Simulation summary

Crystal	System	Theory	Remark	Height above the mid-plane of the sheet [Å]
one Au atom on defective free-standing monolayer 1H-MoS$_2$ (a single V_S in the upper face) under 2% biaxial tension	adsorbed from above	r²SCAN+rVV10	this method missed its lab check	1.87
single Na atom on unsupported 1H-phase WSe$_2$ monolayer with one substitutional O at an upper-face Se site	adsorbed from above	r²SCAN+rVV10	this method missed its lab check	3.17